[r2SCAN] TiFe2S4 (P-3m1): formation enthalpy = -0.90 eV atom⁻¹
[r2SCAN] RuSr2O5 (P21/c): largest atomic magnetic moment = 0.87 μ_B, magnetization = 0.00 T, lowest energy among non-FM spin configurations, referenced to FM = -7 meV per magnetic atom